monoclinic Sc$_{2}$Zn$_{3}$Ga$_{2}$ (C2/m) by r²SCAN => Fermi-level density of states 0.40 per eV per atom
AlTi2O5 (Cmcm) by r2SCAN+U => Pugh's ductility index (B/G) 2.41, speed of longitudinal sound waves 8.99 km s⁻¹, transverse sound velocity 4.65 km s⁻¹, mean acoustic wave velocity 5.20 km s⁻¹, T$_{Debye}$ 698 K, glass limit of κ$_{lat}$ 2.1 W/mK
LaNiO2(O2) (P-1) by r2SCAN+U => hole effective mass at 24° from the c axis 1.2 mₑ, effective mass of holes at 30° to the ac-plane normal 2.0 mₑ, hole effective mass m$_{h}$* at 27° from [100] 6.9 mₑ
orthorhombic Zr$_{3}$NiIr$_{2}$GaAl$_{2}$ (Amm2) by r²SCAN => number of electrons in occupied 4s states per Ga atom 1.2, occupied Ga 4s band center relative to the Fermi level -6.99 eV, number of electrons in occupied 4p states per Ga atom 2.4, occupied Ga 4p band center relative to the Fermi level -3.12 eV, number of electrons in occupied 3p states per Al atom 2.3, occupied Al 3p band center relative to the Fermi level -3.16 eV
HfNi2Ga5 (I4/mmm) by r²SCAN => formation energy -0.41 eV/atom
rhombohedral YCo$_{2}$NiGa$_{4}$ (R$\bar{3}$m) by r²SCAN (remark: metallic, and in good metals electrons carry most of the heat) => Pugh's ductility index (B/G) 1.82, speed of longitudinal sound waves 5.07 km s⁻¹, transverse sound velocity 2.86 km s⁻¹, mean acoustic wave velocity 3.18 km s⁻¹, T$_{Debye}$ 383 K, glass limit of κ$_{lat}$ 0.98 W/mK
Y2CrVO8 (F222) by r2SCAN+U => average net Bader charge per Y atom 2.31 e, average net Bader charge per Cr atom 2.11 e, average net Bader charge per V atom 2.29 e, average net Bader charge per O atom -1.13 e
triclinic Cu$_{9}$O$_{2}$(SeO$_{3}$)$_{4}$Cl$_{6}$ (P1) by r2SCAN+U => average net Bader charge per Cu atom 1.21 e, average net Bader charge per Se atom 2.11 e, average net Bader charge per Cl atom -0.61 e, average net Bader charge per O atom -1.12 e